| formula | space group | case | method | result |
|---|---|---|---|---|
| InGa4As5 | I-4m2 | -2% biaxial strain in the (110) plane | DFT (PBEsol) | lattice constant a 4.059 Å; lattice constant c 28.22 Å; density 5.494 g/cm³; mean distance to the nearest neighbour 2.458 Å; shortest distance from In to its first shell of neighbours 2.581 Å; longest distance from In to its first shell of neighbours 2.581 Å |
| PbCaTi2O6 | R3m | -1% biaxial strain in the (0001) plane | DFT (PBEsol) | lattice constant a 5.442 Å; lattice constant c 13.75 Å; density 6.199 g/cm³; mean distance to the nearest neighbour 1.986 Å; shortest distance from O to its first shell of neighbours 1.861 Å; longest distance from O to its first shell of neighbours 2.046 Å |